* monoclinic BeHg$_2$Zn (P2$_1$): PBEsol minimum interatomic distance 2.357 angstrom
* CdHgZnTe3 (Cm): PBE minimum interatomic distance 2.675 angstrom
* Sc5InN6 (C2/m): r²SCAN minimum interatomic distance 2.206 angstrom
* trigonal Te (P3$_1$21), (0001) face, 9.9 Å film: PBEsol (remark: doubtful) minimum interatomic distance 2.731 angstrom